Ce2NAs (space group R-3m), (11-20) surface, 7.5 Å film / DFT-PBEsol / surface energy: 1.28 J/m^2
GaVC2 (space group P63mc), (11-20) surface, 8.3 Å film / DFT-HSE06 / calculated lowest direct band-gap energy E_dir: 1.230 eV
ZrLi (space group No. 129), (1 0 0) surface plane, 7.5 Å thick layer / DFT (LDA) (remark: doubtful: it includes the strain energy of another functional's geometry) / surface energy: 1.28 J/m^2
HfZrSn2O8 (space group No. 82) / DFT-PBE / D_calc: 7.517 g/cm³ / lattice parameter a: 5.121 angstrom / c-axis lattice parameter: 10.70 angstrom / average distance from Hf to its 4 nearest neighbors: 2.129 angstrom / average distance from Sn to its 4 nearest neighbors: 2.007 angstrom
Na2PtH6 (space group No. 225), lithium at the sodium position (Li_Na), substitution level 1/8 / DFT-r2SCAN / lattice parameter a: 7.186 angstrom / average distance from the impurity site to the 12 nearest atoms: 2.485 angstrom / relative change in volume per atom: -2.467 %
Mg3P2 (space group No. 164), (11-20) surface plane, 8.3 Å thick layer / DFT-r2SCAN / ionization potential: 4.50 eV
ZrTi2 (space group No. 187), tantalum at the zirconium position (Ta_Zr), substitution level 1/12 / rev-vdW-DF2 (remark: doubtful: it includes the strain energy of another functional's geometry) / substitution energy: 0.19 eV
OsRhAl2 (space group Fm-3m), (110) surface, 16.9 Å film / DFT-PBE / work function φ: 4.87 eV
TaMoN (space group No. 129), (1 0 0) surface plane, 4.6 Å thick layer / DFT-PBE / electronic density of states near the Fermi level (within about 0.2 eV): 0.677 states/eV per atom
Si4CGe3 (space group No. 38), neutral silicon vacancy defect (v_Si) (next to 1 C), cell size N_atoms = 32 / DFT-PBEsol / maximum change in position of a host atom: 0.696 angstrom
GaS (space group No. 166), 2D sheet, 1 monolayer / PBE+D3(BJ) / ionization potential: 6.22 eV [experiment: GaS (P63/mmc): ionisation energy = 6.5 eV]
MgHgSeTe (space group No. 160), phosphorus at the selenium position (P_Se), substitution level 1/7 / DFT (LDA) (remark: doubtful: it includes the strain energy of another functional's geometry) / substitution energy: 1.75 eV